DFT results

Si₃₆N₂₂C₂₈H₅₄ model of a-SiCN:H at 39 at% H, reaction Si-N + H2 → Si-H + H-N of one molecule with one Si-N bond, one representative 1.78 Å bond, attacked Si coordinated by 3 N and 1 C, leaving N by 3 Si at 120° and 125° to that bond
functional: r²SCAN on r²SCAN+rVV10 geometries
remark: not checked against measurements; the glass is a bond-switching model
pre-reaction complex (PRC) formation energy from the free gas molecule and the empty glass host: 0.03 eV

p-OSG (SiCOH) with 2 CH3 per 3 Si (cell composition Si₂₇C₁₈O₄₅H₅₄), reaction Si-O + HCl → Si-Cl + H-O of one molecule with one Si-O bond, for one representative 1.61 Å Si–O bond, attacked Si coordinated by 4 O, leaving O by 2 Si, Si–O–Si angle 149°
functional: r²SCAN on r²SCAN+rVV10 geometries
remark: not checked against measurements; the glass is a bond-switching model
pre-reaction complex (PRC) formation energy from the free gas molecule and the empty glass host: -0.23 eV